Calculated properties

According to r2SCAN+rVV10//rev-vdW-DF2, SiH3N(CH3)2 on the Co/Si-terminated (100) surface of CoSi (remark: the same calculation in rev-vdW-DF2 missed its lab check; some starts fell apart, so it may be short-lived; the slab's lower magnetic state isn't used) has an adsorption energy (negative if bound) of -2.34 eV and a formation energy (against CH4(g), NH3(g), SiH4(g) and H2(g)) of -0.49 eV. According to r2SCAN+rVV10, Ti (single atom) / free-standing pristine 1L 1H-MoTe2 (transition-state structure for through-plane migration across the sheet) has a deformation energy of the sheet of 3.17 eV. According to DD-PBE0, N on O's site in amorphous In-Ga-Zn oxide (In:Ga:Zn = 3:1:2) (at an O site originally bonded to Zn at 1.94 Å, Ga at 1.95 Å, Zn at 2.06 Å, In at 2.24 Å, Fermi level at the conduction band minimum, against ½N2 and ½O2) (remark: a learned potential made the glass; not checked against measurements, and a related check on crystals missed; a single hole may be bound too weakly; one site in one model; may include the glass's own relaxation) has a formation energy (charge 0) of 4.71 eV. At the r2SCAN+rVV10 level, rs-GaN with 16.7 cation% Mg and 16.7 cation% Hf (σ = 0, single SQS configuration, Ga32Mg8Hf8N48) shows a volume per cation site of 19.90 Å³. According to ωB97M-V//ωB97X-D3(BJ), the gas-phase dissociation MoOBr → MoO + Br (remark: not checked against measurements) has a bond dissociation energy at 0 K of 4.03 eV. According to rev-vdW-DF2, atomic H adsorbed on Ni/Si-terminated NiSi(111) precovered with 0.6 iPr-dad per nm² (1.54 nm² cell, iPr-dad: 1,4-diisopropyl-1,4-diazabutadiene) has a shortest bond from adsorbate H to surface Si of 1.51 Å. At the r2SCAN+rVV10 level, one Xe atom in a-Si4O5N2 (at one cell's bottleneck, in a ring of 6 Si, 3 N and 3 O atoms, centred 1.94 Å from the nearest atom of the undisturbed glass, closest contact Xe to Si 2.79 Å, at the transition state) (remark: a learned potential made the glass) shows a Bader charge of Xe of 0.04 e, a largest displacement of an atom of the glass of 0.89 Å and a strain energy of the glass of 1.38 eV. According to optB88-vdW on rev-vdW-DF2 geometries, an ordered monolayer of the thiol C8H18S (R-SH → RS* + ½ H2, R = octyl) on unmodified molybdenum (110) (3.58 molecules/nm², 1 per cell) (remark: not checked against measurements; noisy by about 0.05 eV) has a work function of the uncoated surface of 4.84 eV. At the r2SCAN on HSE06 geometries level, a sulfur-for-oxygen substitution in low quartz (SiO2) (charge +1, spin 1/2, about C1 symmetry, nucleus: O with 2 Si at 1.58 to 1.63 Å, 3.01 Å from the atom with the most spin) (remark: in a test radical the isotropic part was over 25% off the all-electron value) shows an isotropic ¹⁷O hyperfine coupling a of -3.93 MHz and an axial ¹⁷O hyperfine coupling b (A∥ = a + 2b) of -6.54 MHz. According to ωB97M-V/SMD//B3LYP-D4, H3PO4-assisted hydrolysis of the Si–N bond in the silicon nitride cluster model Si(NHSiH3)2(NH2)-NHSiH3 in aqueous solution (plus 3 explicit H2O, etchant conc. 1 M, proceeding associatively) (remark: this method missed its lab check; the change with temperature is unreliable; probably overstates the barrier, as another protonated group would leave first; another path, with a much lower barrier, may be taken instead; ωB97M-V's Si-N barriers are far below those from measured etch rates) has a Gibbs energy barrier at 80 °C (largest rise from the reactants or any minimum reached first, even off the path) of 52.3 kJ/mol, a log10 of the Eyring rate per bond in s⁻¹ (80 °C, 1 mol/L of etchant) of 5.1, a Gibbs energy barrier at 160 °C (largest rise from the reactants or any minimum reached first, even off the path) of 61.9 kJ/mol and a log10 of the Eyring rate per bond in s⁻¹ (160 °C, 1 mol/L of etchant) of 5.5. According to harmonic transition-state theory on r2SCAN+rVV10//rev-vdW-DF2, the CH2NH* fragmentation step giving CH2* + NH* on a θ-CuAl2(001) slab terminated by Al (remark: the same calculation in rev-vdW-DF2 missed its lab check on barriers) has a log10 of the forward rate constant in s⁻¹ (200 °C) of -1.9, a log10 of the forward rate constant in s⁻¹ (300 °C) of 0.9, a log10 of the forward rate constant in s⁻¹ (400 °C) of 2.9, a log10 of the backward rate constant in s⁻¹ (300 °C, per site at unit coverages) of -10.0 and a log10 of the reaction probability per collision from the gas (300 °C) of 0.0. At the PBEsol on r2SCAN+rVV10 geometries level, TiO2:Be (anatase, 1 Be_Ti and 1 Be_int in 8 formula units) (relaxed to zero stress, lowest-energy configuration sampled, SG P1, axes as in ideal anatase, a ≤ b) (remark: this method missed its lab check) shows an optical permittivity along a of 6.16, an optical permittivity along b of 6.38 and an optical permittivity along c of 5.54. At the GGA-PBEsol level, a superlattice of alternating (100) layers of anatase TiO2 and ZrO2 (1 and 1 cation planes in turn, stress-free, space group P21/m, the ideal anatase cell's axes) (remark: the same calculation in r2SCAN+rVV10 missed its lab check) shows a soft-mode frequency along a of 162 cm-1, a soft-mode frequency along b of 50 cm-1, a soft-mode frequency along c of 295 cm-1, a soft-mode share of the ionic permittivity along a of 0.10, a soft-mode share of the ionic permittivity along b of 0.23 and a soft-mode share of the ionic permittivity along c of 0.10. At the r2SCAN+rVV10 level, polar orthorhombic (Pca21) Hf0.5Zr0.5O2 with Al on 3.12% of the cation sites and Ta on 3.12% of the cation sites (stress-free, one SQS (Hf15Zr15AlTaO64), homogeneous switching, polar layers become spacers and spacers become polar) shows a mean travel of the anions relative to the cations of 0.542 Å and an effective charge of an anion over its travel of -1.96 e. At the LAK + Landauer transport level, the Σ33 (554)[1-10] symmetric tilt grain boundary in fcc Al (remark: the same calculation in r2SCAN missed its lab check) shows a specific resistance of 0.306 fΩ m², a mean electron reflection probability of 29.5 % and a Landauer conductance per area of 0.9643 ×10¹⁵ S/m². At the B2GP-PLYP-D3(BJ)//ωB97X-D3(BJ) level, gaseous Se(NMe2)(OH) (name: (dimethylamido)(hydroxo)selenium) (remark: not checked against measurements) shows a vertical ionization energy of 8.61 eV, an adiabatic ionization energy of 7.72 eV, an adiabatic electron affinity of 0.28 eV and an anion vertical detachment energy of 1.79 eV.